Relaxed structures from a DFT study of Si on Hf's site next to Si on Hf's site in HfSiO4 (I41/amd)

They can include metastable forms and reference structures, such as a clean host or a free molecule. Learned potentials proposed many of the starting structures, and made any amorphous part.

A periodic cell (Hf28O120Si32, charge -2), relaxed in DD-r2SCAN (26.9% exact exchange):
180
Lattice="9.8282 3.2761 8.9057 3.2761 -9.8282 -8.9057 -3.2761 9.8282 -8.9057" pbc="T T T"
O -0.058 1.213 -15.912
O 1.214 -3.268 -14.411
O 1.202 0.033 -13.775
Hf 3.283 -0.035 -13.383
Si 0.096 3.326 -13.383
O 3.276 -2.081 -12.941
O 3.314 2.007 -12.937
O 0.53 4.551 -12.41
O -0.016 2.141 -12.297
Si 3.282 -3.288 -11.876
Hf 0.002 0.047 -11.87
Si 3.243 3.154 -11.831
O 2.064 0.011 -11.451
O 4.474 -0.024 -11.466
O 2.075 -3.273 -10.807
O 4.49 -3.289 -10.808
O 4.486 3.283 -10.826
O 2.09 3.142 -10.716
Si 3.283 -6.562 -10.404
Si 3.278 -0.009 -10.39
Hf 0.022 3.342 -10.359
Hf 6.552 3.279 -10.387
O 6.521 -1.216 -9.973
O -0.009 1.222 -9.989
O 6.496 1.22 -9.957
O -0.043 5.196 -9.768
O 3.289 -5.351 -9.352
O 3.249 -7.763 -9.336
O 3.267 -1.219 -9.331
O 3.322 1.185 -9.306
O 3.352 5.316 -9.274
Hf 3.271 -3.284 -8.906
Si -0.01 0.027 -8.91
Si 6.546 -0.007 -8.92
Hf 3.275 3.26 -8.865
Si -0.001 6.527 -8.927
O 1.19 -3.248 -8.476
O 5.348 -3.247 -8.474
O 5.35 3.296 -8.485
O 7.762 3.276 -8.493
O 1.213 3.206 -8.435
O 5.349 -6.647 -7.901
O 1.202 0.019 -7.85
O 5.359 -0.034 -7.825
O 7.75 0.009 -7.841
O -1.203 6.532 -7.8
O 1.21 6.499 -7.808
Hf 3.286 -6.556 -7.452
Si 6.559 -3.359 -7.418
Hf 3.268 -0.029 -7.416
Si -0.02 3.245 -7.407
Si 6.562 3.316 -7.426
Hf 3.265 6.544 -7.413
O 3.236 -4.5 -7.09
O 3.279 -2.083 -7.039
O 3.308 2.055 -6.984
O 9.827 2.076 -6.987
O 3.269 4.47 -6.994
O 6.595 -4.649 -6.517
O 6.553 2.1 -6.362
O 0.002 8.603 -6.37
O 6.662 -2.147 -6.287
O -0.017 2.056 -6.319
O -0.038 4.457 -6.343
O 6.57 4.507 -6.346
Hf 6.557 -6.605 -6.004
Si 3.131 -3.309 -5.985
Hf 6.558 0.08 -5.99
Hf 0.005 6.534 -5.964
Si 3.278 3.27 -5.924
Si 9.819 3.293 -5.935
Hf 6.56 6.599 -5.925
O 4.5 -6.649 -5.623
O 2.084 -0.015 -5.552
O 4.514 -0.032 -5.538
O 8.63 0.025 -5.529
O 2.069 6.545 -5.503
O 4.482 6.525 -5.52
O 8.652 6.671 -5.468
O 1.825 -3.281 -5.155
O 4.399 -3.419 -5.048
O 8.574 -3.114 -4.862
O 2.059 3.297 -4.878
O 4.498 3.31 -4.876
O 8.617 3.29 -4.86
O 2.066 9.818 -4.884
Si 6.937 -2.751 -4.661
Si 3.291 -0.012 -4.457
Hf -0.005 3.267 -4.457
Si 9.834 0.028 -4.447
Hf 6.551 3.312 -4.442
Si 3.283 6.541 -4.445
O 6.736 -1.173 -4.093
O 6.549 1.213 -4.058
O 6.271 -5.459 -3.979
O -0.001 1.219 -4.023
O -0.003 5.332 -4.033
O 6.578 5.351 -4.024
O 6.488 7.75 -4.05
Si 5.207 -4.124 -3.844
O 3.288 1.283 -3.498
O 9.792 -5.311 -3.389
O 9.833 -1.181 -3.374
O 3.303 -1.142 -3.365
O 9.834 1.24 -3.386
O 3.287 5.34 -3.37
O 3.279 7.749 -3.378
Si 6.597 0.022 -2.978
Hf 3.281 3.25 -2.968
Si 6.564 6.569 -2.967
Hf 3.268 9.828 -2.978
Hf 9.83 -3.251 -2.911
O 11.902 -3.277 -2.562
O 1.21 3.27 -2.563
O 5.362 3.288 -2.556
O 7.641 9.818 -2.608
O 7.764 3.29 -2.549
O 5.233 9.85 -2.453
O 7.841 -3.201 -2.434
O 5.269 -3.507 -2.342
O 1.185 0.012 -1.893
O 5.389 -0.028 -1.932
O 7.792 0.014 -1.918
O 5.361 6.546 -1.891
O 7.785 6.601 -1.921
Hf 3.278 -0.147 -1.573
Si 6.591 -3.312 -1.454
Hf 9.84 0.024 -1.466
Si 6.559 3.284 -1.477
Hf 3.282 6.543 -1.479
Si 6.536 9.834 -1.493
O 3.298 2.029 -1.138
O 9.822 2.091 -1.068
O 9.869 -4.478 -1.049
O 9.898 -2.055 -1.038
O 3.295 4.466 -1.048
O 3.275 -1.962 -0.833
O 6.517 -2.086 -0.401
O 6.579 2.068 -0.425
O 6.543 4.491 -0.408
O 6.536 8.631 -0.396
O 6.548 11.036 -0.393
Si 9.843 -3.27 0.022
Hf 0.021 -0.005 -0.002
Hf 6.539 -0.013 -0.003
Si 3.296 3.202 -0.042
Hf 6.553 6.575 -0.004
O 4.516 0.044 0.431
O 8.611 0 0.379
O 4.483 6.584 0.409
O 2.038 0.051 0.451
O 8.589 6.457 0.455
O 4.504 3.165 1.032
O 8.623 -3.285 1.065
O 11.044 -3.282 1.096
O 8.607 3.323 1.058
Si 3.283 -0.019 1.454
Si 9.789 0.012 1.491
Hf 6.552 3.275 1.488
Hf 6.587 9.848 1.472
O 6.569 -1.206 1.907
O 6.577 1.215 1.912
O 6.469 5.355 1.936
O 6.555 7.775 1.901
O 9.713 -1.23 2.499
O 9.707 1.254 2.497
O 3.291 1.167 2.555
Si 6.572 0.002 2.976
Hf 9.826 3.257 2.975
Si 6.537 6.582 2.967
O 5.315 3.288 3.406
O 7.734 3.313 3.384
O 7.747 0.007 4.073
O 7.71 6.546 4.055
Hf 9.864 0.013 4.534
Si 6.535 3.299 4.459
O 9.781 2.101 4.849
O 6.538 2.092 5.526
Si 9.82 3.28 5.939
O 8.603 3.276 6.998

A periodic cell (Hf28O120Si32), relaxed in r2SCAN:
180
Lattice="9.8719 3.2906 8.956 3.2906 -9.8719 -8.956 -3.2906 9.8719 -8.956" pbc="T T T"
O 0.023 1.2 -16.01
Si 0.025 0.008 -14.917
O 1.277 -3.304 -14.477
O 1.235 -0.005 -13.825
Hf 3.33 -0.005 -13.398
Si -0.016 3.269 -13.441
O 3.287 2.079 -13.011
O 3.512 -2.091 -12.885
O -0.033 4.498 -12.367
O -0.007 2.08 -12.323
Si 3.272 3.313 -11.961
Hf 0.01 0.013 -11.934
Si 3.783 -3.285 -11.765
O 2.074 -0.016 -11.49
O 4.499 0.022 -11.482
O -2.073 6.562 -11.478
O 2.05 3.315 -10.879
O 4.479 3.335 -10.874
O 2.71 -3.187 -10.514
Hf -0.03 3.301 -10.459
Hf 6.58 3.298 -10.464
Si 3.291 -6.607 -10.424
Si 3.284 0.028 -10.422
O 6.609 -1.108 -10.099
O -0.024 1.227 -10.023
O 6.581 1.308 -9.979
O 0.001 5.356 -10.016
O 3.291 -7.889 -9.425
O 3.271 1.237 -9.355
O 3.263 5.388 -9.391
O 3.263 -5.473 -9.305
O 3.247 -1.158 -9.262
Si 6.581 0.026 -8.98
Hf 3.275 3.324 -8.972
Si -0.002 0.017 -8.943
Hf 9.873 3.284 -8.94
Si 0.002 6.567 -8.925
Si 3.084 -2.802 -8.817
O 1.382 -3.214 -8.567
O 1.169 3.313 -8.538
O 5.346 3.327 -8.535
O 7.794 3.308 -8.532
O 4.659 -3.268 -8.434
O 5.373 -6.603 -7.922
O 5.349 0.03 -7.894
O 7.783 0.015 -7.859
O 1.205 0.053 -7.86
O -1.225 6.556 -7.872
O 1.213 6.584 -7.839
Si 6.089 -3.296 -7.64
Hf 3.274 -6.549 -7.505
Si 6.572 3.288 -7.47
Hf 3.306 6.585 -7.474
Hf 3.283 0.064 -7.411
Si -0.033 3.318 -7.443
O 3.046 -2.111 -7.076
O 3.275 4.511 -7.073
O 3.261 2.1 -7.043
O 9.887 2.06 -7.012
O 3.124 -4.663 -6.798
O 6.359 -4.49 -6.519
O 6.417 -2.095 -6.549
O -0.026 2.098 -6.375
O 6.573 2.064 -6.394
O 6.574 4.485 -6.371
O -0.018 4.524 -6.34
O 0.019 8.645 -6.337
Hf 6.542 -6.576 -6.006
Si 3.186 -3.329 -5.958
Hf 6.592 -0.023 -6.014
Si 3.281 3.319 -5.98
Hf 6.602 6.567 -5.989
Hf 0.069 6.585 -5.873
O 4.501 -0.034 -5.564
O 4.546 6.518 -5.631
O 4.504 -6.64 -5.538
O 2.079 0.021 -5.534
O 8.698 -0.021 -5.525
O 2.137 6.509 -5.523
O 8.608 6.464 -5.496
O 8.595 -3.277 -4.928
O 4.444 -3.218 -4.925
O 2.08 3.325 -4.884
O 4.502 3.27 -4.915
O 8.679 3.279 -4.879
O 2.077 9.931 -4.91
O 2.035 -3.227 -4.817
Hf 6.513 -3.294 -4.575
Si 3.3 -0.028 -4.469
Si 9.93 -0.004 -4.465
Hf 6.591 3.274 -4.49
Si 3.395 6.62 -4.49
Hf -0.011 3.314 -4.434
O 6.562 -5.354 -4.111
O 6.599 -1.232 -4.108
O 0.008 1.227 -4.054
O 6.607 1.193 -4.074
O 6.521 5.339 -4.032
O 6.493 7.787 -4.038
O 0.164 5.386 -3.899
O 3.457 7.954 -3.651
O 9.856 -5.351 -3.436
O 3.306 -1.22 -3.375
O 9.966 -1.201 -3.363
O 3.32 1.191 -3.405
O 9.966 1.196 -3.36
O 3.535 5.402 -3.373
Hf 3.275 -3.294 -2.975
Hf 9.868 -3.303 -2.991
Si 0.009 0.003 -2.978
Si 6.614 -0.027 -3.005
Hf 3.298 3.227 -3.038
Si 6.464 6.561 -2.98
Hf 3.307 9.84 -2.943
O 5.368 -3.293 -2.61
O 7.806 -3.265 -2.577
O 11.96 -3.305 -2.589
O 5.376 3.238 -2.588
O 1.232 3.261 -2.555
O 7.811 3.276 -2.563
O 5.385 9.939 -2.583
O 1.922 6.559 -2.015
O 1.235 -0.036 -1.913
O 5.412 -0.022 -1.91
O 7.85 -0.02 -1.926
O 5.199 6.505 -1.882
O 7.667 6.587 -1.878
Si 3.497 6.093 -1.631
Si 6.579 -3.276 -1.523
Hf 3.306 -0.033 -1.476
Hf 9.898 0.001 -1.505
Si 6.583 3.274 -1.505
Si 6.564 9.868 -1.479
O 3.334 4.449 -1.187
O 9.876 -4.483 -1.108
O 3.318 -2.097 -1.058
O 9.948 -2.049 -1.067
O 3.31 2.054 -1.094
O 9.916 2.077 -1.055
O 6.58 -2.065 -0.432
O 6.605 2.064 -0.425
O 6.537 4.504 -0.437
O 6.505 8.63 -0.425
O 6.577 11.064 -0.384
Si 9.889 -3.286 -0.014
Hf 6.611 -0.01 0.011
Si 3.297 3.263 -0.026
Hf 6.555 6.581 0.013
O 3.872 6.478 0.066
O 2.103 -0.044 0.426
O 4.531 -0.024 0.43
O 8.786 -0.006 0.385
O 8.603 6.601 0.434
O 8.654 -3.271 1.03
O 4.507 3.307 1.042
O 11.068 -3.357 1.091
O 8.642 3.306 1.071
Si 3.309 -0.022 1.513
Si 9.989 0.021 1.488
Hf 6.571 3.278 1.486
Hf 6.585 9.885 1.499
O 6.615 -1.207 1.919
O 6.588 1.211 1.874
O 6.487 5.385 1.868
O 6.487 7.783 1.871
O 9.96 -1.205 2.546
O 9.932 1.243 2.539
O 3.294 1.212 2.563
Si 6.597 0.022 2.993
Hf 9.862 3.307 2.998
Si 6.522 6.585 2.972
O 5.346 3.296 3.377
O 7.774 3.303 3.387
O 7.845 0.118 4.004
O 7.755 6.603 4.033
Hf 9.851 0.014 4.497
Si 6.556 3.283 4.468
O 9.879 2.097 4.878
O 6.558 2.091 5.561
O 8.659 3.273 7.04

A periodic cell (Hf28O120Si32, charge -2), relaxed in r2SCAN:
180
Lattice="9.8719 3.2906 8.956 3.2906 -9.8719 -8.956 -3.2906 9.8719 -8.956" pbc="T T T"
O -0.06 1.22 -16.004
O 1.222 -3.283 -14.495
O 1.21 0.033 -13.851
Hf 3.299 -0.035 -13.458
Si 0.096 3.341 -13.458
O 3.291 -2.088 -13.016
O 3.329 2.013 -13.011
O 0.527 4.578 -12.481
O -0.016 2.149 -12.364
Si 3.297 -3.303 -11.943
Hf 0.002 0.048 -11.937
Si 3.257 3.167 -11.896
O -2.192 6.572 -11.581
O 2.071 0.011 -11.517
O 4.496 -0.025 -11.532
O 2.082 -3.288 -10.865
O 4.512 -3.304 -10.867
O 4.508 3.298 -10.884
O 2.097 3.157 -10.774
Si 3.297 -6.591 -10.463
Si 3.292 -0.01 -10.448
Hf 6.581 3.293 -10.446
Hf 0.021 3.356 -10.415
O 6.549 -1.225 -10.031
O -0.009 1.229 -10.047
O 6.523 1.227 -10.015
O -0.044 5.219 -9.831
O 3.263 -7.8 -9.386
O 3.304 -5.373 -9.402
O 3.282 -1.227 -9.382
O 3.337 1.192 -9.356
O 3.364 5.338 -9.326
Hf 3.285 -3.299 -8.956
Si 6.575 -0.007 -8.97
Si -0.001 6.556 -8.978
Hf 3.29 3.275 -8.915
O 1.197 -3.264 -8.527
O 5.369 -3.261 -8.524
O 1.22 3.221 -8.484
O 5.372 3.311 -8.535
O 7.798 3.29 -8.543
O 5.371 -6.678 -7.945
O 1.209 0.019 -7.892
O 5.38 -0.035 -7.866
O 7.787 0.009 -7.884
O 1.217 6.529 -7.853
O -1.211 6.561 -7.844
Hf 3.301 -6.586 -7.494
Si 6.588 -3.374 -7.462
Hf 3.282 -0.029 -7.458
Si 6.591 3.331 -7.469
Hf 3.279 6.573 -7.456
Si -0.02 3.259 -7.448
O 3.252 -4.522 -7.128
O 3.29 -2.09 -7.081
O 3.322 2.061 -7.025
O 9.871 2.083 -7.029
O 3.283 4.492 -7.036
O 6.622 -4.671 -6.551
O -0.016 2.062 -6.353
O 6.582 2.107 -6.396
O -0.037 4.479 -6.378
O 6.6 4.529 -6.38
O 0.002 8.638 -6.404
O 6.693 -2.154 -6.324
Hf 6.586 -6.634 -6.039
Si 3.143 -3.322 -6.018
Hf 6.586 0.081 -6.024
Si 3.293 3.286 -5.958
Si 9.863 3.308 -5.968
Hf 0.005 6.563 -5.997
Hf 6.589 6.628 -5.959
O 4.521 -6.681 -5.657
O 2.091 -0.017 -5.584
O 4.536 -0.034 -5.57
O 8.667 0.027 -5.563
O 4.504 6.554 -5.554
O 2.076 6.574 -5.537
O 8.687 6.699 -5.501
O 1.833 -3.296 -5.176
O 4.42 -3.417 -5.075
O 8.616 -3.131 -4.886
O 2.066 3.313 -4.904
O 4.521 3.326 -4.902
O 8.654 3.304 -4.885
O 2.073 9.861 -4.911
Si 6.967 -2.766 -4.687
Si 3.305 -0.012 -4.481
Si 9.878 0.028 -4.472
Hf -0.004 3.282 -4.481
Hf 6.58 3.327 -4.467
Si 3.298 6.57 -4.47
O 6.763 -1.176 -4.118
O 6.577 1.223 -4.082
O -0.003 5.354 -4.058
O 6.517 7.786 -4.074
O 6.303 -5.482 -4.003
O 0 1.227 -4.047
O 6.607 5.373 -4.048
Si 5.232 -4.137 -3.867
O 3.302 1.292 -3.518
O 9.836 -5.333 -3.406
O 3.315 -1.151 -3.381
O 9.878 -1.189 -3.392
O 9.879 1.248 -3.403
O 3.301 5.362 -3.387
O 3.294 7.785 -3.396
Si 6.625 0.025 -2.994
Hf 3.296 3.264 -2.985
Si 6.594 6.598 -2.983
Hf 3.283 9.872 -2.995
Hf 9.874 -3.266 -2.928
O 11.953 -3.291 -2.577
O 1.218 3.285 -2.579
O 5.384 3.303 -2.573
O 7.801 3.305 -2.566
O 7.877 -3.216 -2.45
O 5.253 9.894 -2.467
O 5.286 -3.513 -2.354
O 1.193 0.011 -1.902
O 5.41 -0.028 -1.941
O 7.829 0.013 -1.927
O 5.383 6.576 -1.9
O 7.823 6.631 -1.93
Hf 3.292 -0.15 -1.583
Si 6.619 -3.326 -1.463
Hf 9.884 0.023 -1.475
Si 6.588 3.298 -1.486
Hf 3.297 6.572 -1.488
Si 6.566 9.878 -1.503
O 9.913 -4.501 -1.057
O 3.314 2.036 -1.147
O 9.866 2.097 -1.076
O 3.309 4.489 -1.055
O 9.942 -2.062 -1.046
O 3.287 -1.971 -0.845
O 6.546 -2.092 -0.402
O 6.608 2.074 -0.426
O 6.572 4.513 -0.409
O 6.568 8.667 -0.397
O 6.579 11.086 -0.393
Si 9.887 -3.285 0.022
Hf 0.021 -0.005 -0.001
Hf 6.567 -0.012 -0.003
Si 3.31 3.216 -0.043
Si 9.862 3.317 -0.004
Hf 6.582 6.604 -0.004
O 4.538 0.042 0.432
O 8.647 -0.001 0.379
O 4.505 6.612 0.408
O 2.044 0.051 0.453
O 8.625 6.486 0.456
O 4.526 3.178 1.039
O 8.659 -3.301 1.072
O 11.095 -3.296 1.104
O 8.643 3.337 1.066
Si 3.297 -0.019 1.462
Si 9.832 0.011 1.499
Hf 6.581 3.289 1.496
Hf 6.616 9.892 1.481
O 6.599 -1.214 1.916
O 6.607 1.222 1.921
O 6.498 5.376 1.944
O 6.585 7.811 1.909
O 9.757 -1.238 2.515
O 9.751 1.262 2.511
O 3.307 1.175 2.571
Si 6.602 0.001 2.993
Hf 9.869 3.27 2.992
Si 6.57 6.611 2.983
O 5.336 3.303 3.424
O 7.77 3.327 3.401
O 7.784 0.007 4.098
O 7.75 6.574 4.079
Si 6.563 3.313 4.484
Hf 9.909 0.013 4.562
O 9.826 2.108 4.875
O 6.566 2.099 5.559
Si 9.863 3.294 5.973
O 8.639 3.289 7.04

A periodic cell (Hf28O120Si32, charge +1, net moment 1 μB), relaxed in HSEsol:
180
Lattice="9.8199 3.2733 8.8908 3.2733 -9.8199 -8.8908 -3.2733 9.8199 -8.8908" pbc="T T T"
O -0.05 1.208 -15.879
O 1.216 -3.28 -14.394
O 1.199 0.043 -13.725
Si 0.041 3.241 -13.358
Hf 3.26 0.013 -13.331
O 3.274 -2.059 -12.939
O 3.303 2.1 -12.932
O 0.362 4.527 -12.361
O -0.024 2.107 -12.232
Si 3.282 -3.268 -11.863
Si 3.238 3.234 -11.812
O 2.062 0.016 -11.444
O 4.466 0.011 -11.449
O -2.106 6.663 -11.402
O 2.077 -3.284 -10.792
O 4.487 -3.266 -10.791
O 4.483 3.325 -10.806
O 2.061 3.211 -10.716
Si 3.29 -6.572 -10.377
Si 3.266 0 -10.365
Hf 6.535 3.275 -10.369
Hf -0.008 3.262 -10.295
O 6.545 -1.175 -9.964
O 0.004 1.189 -9.955
O 6.545 1.222 -9.979
O -0.067 5.211 -9.826
O 3.324 -7.817 -9.34
O 3.275 -5.374 -9.299
O 3.266 -1.212 -9.3
O 3.276 1.207 -9.296
O 3.249 5.324 -9.265
Hf 3.307 -3.28 -8.889
Si 0.007 -0.018 -8.888
Si 6.545 0.027 -8.873
Hf 3.26 3.268 -8.855
Si -0.045 6.473 -8.901
Hf 9.751 3.271 -8.785
O 1.226 -3.264 -8.483
O 5.35 -3.283 -8.504
O 7.735 3.23 -8.455
O 5.333 3.255 -8.491
O 1.196 3.205 -8.434
O 5.327 -6.583 -7.862
O 7.794 0.078 -7.864
O 1.177 6.624 -7.861
O 1.205 -0.013 -7.805
O 5.321 0.052 -7.834
O -1.237 6.567 -7.812
Hf 3.275 -6.526 -7.418
Si 6.56 -3.286 -7.387
Hf 3.298 -0.019 -7.414
Si -0.022 3.245 -7.38
Si 6.514 3.226 -7.383
Hf 3.261 6.543 -7.437
O 3.237 -4.491 -7.02
O 3.307 -2.073 -6.986
O 3.271 2.055 -6.985
O 9.851 2.085 -6.976
O 3.255 4.477 -6.985
O 6.607 -1.956 -6.551
O 6.567 -4.62 -6.526
O 6.526 2.042 -6.299
O -0.017 2.055 -6.285
O -0.009 4.48 -6.341
O 6.53 4.464 -6.344
O -0.052 8.628 -6.349
Hf 6.552 -6.511 -5.986
Si 3.208 -3.291 -5.918
Hf 6.548 -0.116 -5.864
Si 3.265 3.265 -5.923
Si 9.811 3.288 -5.894
Hf 6.54 6.516 -5.93
Hf -0.008 6.556 -5.94
O 4.484 -6.619 -5.574
O 2.035 -0.006 -5.49
O 4.458 0 -5.504
O 8.636 0.03 -5.525
O 2.06 6.565 -5.546
O 4.477 6.562 -5.532
O 8.617 6.6 -5.473
O 4.538 -3.416 -4.995
O 1.928 -3.246 -4.983
O 8.583 -3.323 -4.886
O 2.038 9.834 -4.872
O 2.064 3.257 -4.844
O 4.465 3.278 -4.842
O 8.61 3.281 -4.831
Si 3.259 0.01 -4.458
Si 3.265 6.574 -4.466
Si 9.823 0.002 -4.436
Hf 0.005 3.279 -4.425
Hf 6.542 3.254 -4.444
O 6.551 -1.152 -4.066
O 0.058 1.179 -3.984
O 6.553 1.279 -3.95
O 0.02 5.341 -4.045
O 6.548 5.343 -4.049
O 6.555 7.763 -4.034
O 6.225 -5.305 -3.945
Si 4.939 -4.28 -3.726
O 3.227 -1.326 -3.46
O 9.827 -5.319 -3.385
O 9.806 -1.227 -3.387
O 9.833 1.206 -3.363
O 3.264 5.364 -3.395
O 3.26 7.775 -3.386
O 3.285 1.16 -3.322
Si 6.588 -0.01 -2.985
Hf 3.284 3.344 -2.994
Si 6.558 6.543 -2.974
Hf 3.241 9.827 -2.967
Hf 9.806 -3.267 -2.903
Hf 9.809 3.275 -2.943
O 11.913 -3.291 -2.564
O 5.316 9.793 -2.573
O 1.234 3.263 -2.549
O 5.327 3.293 -2.542
O 7.758 3.304 -2.54
O 5.268 -3.41 -2.432
Si 2.165 -1.92 -2.419
O 7.906 -3.326 -2.349
O 1.357 -0.457 -2.098
O 5.367 -0.008 -1.87
O 7.771 -0.012 -1.874
O 5.349 6.547 -1.908
O 7.775 6.572 -1.911
Si 6.596 -3.305 -1.49
Hf 9.841 -0.013 -1.485
Si 6.546 3.268 -1.483
Hf 3.274 6.591 -1.466
Hf 3.457 0.244 -1.366
Si 6.417 9.809 -1.431
O 3.071 -2.025 -1.068
O 9.824 2.053 -1.07
O 3.287 2.163 -1.083
O 3.28 4.53 -1.092
O 9.933 -4.514 -1.037
O 9.914 -2.07 -1.041
O 6.494 -2.075 -0.431
O 6.551 2.051 -0.42
O 6.542 4.469 -0.403
O 6.54 8.598 -0.411
O 6.544 11.039 -0.403
Si 9.847 -3.291 0.013
Hf 6.605 -0.022 -0.003
Si 3.281 3.37 0.01
Hf 6.516 6.523 -0.017
O 4.484 0.045 0.439
O 8.629 -0.03 0.38
O 2.069 0.078 0.355
O 4.49 6.528 0.375
O 8.582 6.461 0.45
O 4.501 3.22 1.042
O 8.611 -3.292 1.051
O 11.037 -3.305 1.109
O 8.612 3.274 1.068
Si 3.237 0.024 1.493
Si 9.828 -0.017 1.454
Hf 6.55 3.259 1.472
Hf 6.527 9.82 1.52
O 6.538 -1.205 1.87
O 6.556 1.207 1.883
O 6.541 5.319 1.901
O 6.545 7.755 1.9
O 9.764 -1.236 2.513
O 9.742 1.198 2.508
O 3.247 1.22 2.558
Si 6.52 -0.003 2.949
Hf 9.81 3.257 2.931
Si 6.609 6.538 2.935
O 5.322 3.297 3.391
O 7.753 3.282 3.372
O 7.717 -0.012 4.025
O 7.763 6.541 4.04
Hf 9.776 -0.056 4.337
Si 6.544 3.285 4.441
O 9.765 2.008 4.816
O 6.573 2.086 5.523
Si 9.783 3.202 5.88
O 8.702 3.258 7.05

A periodic cell (Hf28O120Si32), relaxed in HSEsol:
180
Lattice="9.8199 3.2733 8.8908 3.2733 -9.8199 -8.8908 -3.2733 9.8199 -8.8908" pbc="T T T"
Hf 0.002 -0.005 -17.768
O 0.022 1.193 -15.898
Si 0.024 0.007 -14.809
O 1.265 -3.285 -14.379
O 1.226 -0.005 -13.721
Hf 3.31 -0.005 -13.301
Si -0.016 3.253 -13.344
O 3.268 2.069 -12.923
O 3.491 -2.08 -12.799
O -0.034 4.474 -12.273
O -0.008 2.071 -12.23
Si 3.253 3.295 -11.874
Hf 0.01 0.013 -11.848
Si 3.76 -3.267 -11.683
O 2.065 -0.019 -11.413
O 4.474 0.018 -11.404
O -2.064 6.526 -11.401
O 2.039 3.296 -10.795
O 4.453 3.314 -10.79
O 2.689 -3.172 -10.439
Hf -0.034 3.284 -10.383
Hf 6.544 3.279 -10.386
Si 3.272 -6.562 -10.346
Si 3.267 0.02 -10.347
O -0.024 1.218 -9.956
O 6.546 1.29 -9.916
O 0 5.33 -9.948
O 3.273 -7.836 -9.347
O 3.253 1.223 -9.281
O 3.247 5.359 -9.318
O 3.243 -5.431 -9.232
O 3.229 -1.16 -9.193
Si -0.001 0.016 -8.879
Si 6.547 0.016 -8.917
Hf 3.255 3.302 -8.908
Si 0.003 6.534 -8.86
Si 3.067 -2.801 -8.749
O 1.371 -3.199 -8.508
O 1.159 3.295 -8.482
O 5.318 3.304 -8.48
O 7.751 3.288 -8.477
O 4.638 -3.253 -8.369
O 5.345 -6.564 -7.859
O 5.323 0.023 -7.834
O 7.743 0.011 -7.799
O 1.198 0.05 -7.799
O -1.215 6.523 -7.806
O 1.206 6.55 -7.777
Si 6.06 -3.279 -7.58
Hf 3.256 -6.518 -7.447
Hf 3.267 0.059 -7.359
Si -0.036 3.3 -7.391
Si 6.536 3.268 -7.417
Hf 3.288 6.549 -7.419
O 3.026 -2.101 -7.03
O 3.243 2.088 -6.999
O 9.834 2.052 -6.968
O 3.257 4.484 -7.028
O 3.102 -4.635 -6.756
O 6.329 -4.466 -6.464
O 6.384 -2.086 -6.492
O -0.027 2.089 -6.324
O 6.537 2.052 -6.344
O -0.02 4.498 -6.291
O 6.539 4.459 -6.322
O 0.018 8.601 -6.287
Hf 6.51 -6.541 -5.962
Hf 6.557 -0.024 -5.969
Si 3.17 -3.31 -5.915
Si 3.264 3.3 -5.937
Hf 6.565 6.533 -5.946
Hf 0.066 6.55 -5.833
O 4.519 6.48 -5.595
O 4.479 -6.602 -5.504
O 2.07 0.021 -5.498
O 4.477 -0.034 -5.527
O 8.65 -0.02 -5.491
O 8.566 6.429 -5.465
O 2.126 6.475 -5.487
O 8.555 -3.261 -4.884
O 4.42 -3.201 -4.885
O 4.477 3.253 -4.875
O 2.067 9.876 -4.868
O 2.027 -3.206 -4.777
O 2.07 3.308 -4.845
O 8.633 3.261 -4.839
Hf 6.48 -3.277 -4.54
Hf 6.556 3.256 -4.458
Si 3.377 6.584 -4.457
Si 3.283 -0.026 -4.435
Si 9.875 -0.003 -4.434
Hf -0.01 3.298 -4.403
O 6.528 -5.327 -4.085
O 6.567 -1.225 -4.081
O 0.01 1.221 -4.028
O 6.573 1.185 -4.048
O 6.486 5.312 -4.009
O 6.459 7.745 -4.016
O 0.163 5.359 -3.88
O 3.444 7.908 -3.616
O 9.806 -5.325 -3.404
O 3.304 1.186 -3.374
O 3.289 -1.211 -3.344
O 9.912 -1.193 -3.336
O 9.911 1.19 -3.333
O 3.521 5.375 -3.343
Hf 3.258 -3.275 -2.953
Hf 9.816 -3.284 -2.97
Si 0.01 0.005 -2.955
Si 6.583 -0.026 -2.981
Hf 3.28 3.215 -3.013
Si 6.43 6.527 -2.96
Hf 3.29 9.792 -2.925
O 5.34 -3.277 -2.596
O 11.897 -3.284 -2.573
O 7.761 -3.249 -2.566
O 5.348 3.223 -2.574
O 5.358 9.887 -2.567
O 1.224 3.251 -2.539
O 7.767 3.26 -2.549
O 1.909 6.526 -2.003
O 1.228 -0.031 -1.892
O 5.387 -0.021 -1.89
O 7.811 -0.019 -1.906
O 5.175 6.473 -1.864
O 7.625 6.553 -1.86
Si 3.48 6.075 -1.623
Si 6.544 -3.26 -1.512
Hf 3.291 -0.029 -1.465
Hf 9.853 0.001 -1.494
Si 6.548 3.258 -1.494
Si 6.53 9.817 -1.467
O 3.317 4.433 -1.179
O 9.821 -4.46 -1.104
O 3.3 -2.085 -1.054
O 9.893 -2.041 -1.066
O 3.294 2.051 -1.091
O 9.865 2.066 -1.053
O 3.304 8.705 -1.14
O 6.546 -2.057 -0.424
O 6.571 2.056 -0.417
O 6.502 4.481 -0.429
O 6.473 8.588 -0.416
O 6.546 11.007 -0.377
Si 9.836 -3.27 -0.014
Hf 6.581 -0.01 0.01
Si 3.279 3.253 -0.026
Hf 6.513 6.546 0.013
O 3.857 6.445 0.067
O 2.093 -0.04 0.418
O 4.507 -0.022 0.422
O 8.742 -0.006 0.379
O 8.555 6.566 0.425
O 8.611 -3.253 1.028
O 4.481 3.292 1.04
O 11.009 -3.34 1.086
O 8.599 3.287 1.068
Si 3.293 -0.021 1.501
Si 9.936 0.02 1.479
Hf 6.537 3.261 1.476
Hf 6.551 9.831 1.488
O 6.581 -1.2 1.901
O 6.554 1.203 1.858
O 6.455 5.357 1.852
O 6.454 7.74 1.854
O 9.907 -1.198 2.534
O 9.881 1.234 2.528
O 3.278 1.205 2.55
Si 6.562 0.021 2.972
Hf 9.811 3.291 2.976
Si 6.492 6.55 2.952
O 5.32 3.279 3.349
O 7.733 3.286 3.358
O 7.8 0.118 3.984
O 7.717 6.567 4.009
Si 6.523 3.267 4.436
Hf 9.802 0.014 4.465
O 9.828 2.088 4.84
O 6.524 2.081 5.526
O 8.616 3.259 6.995
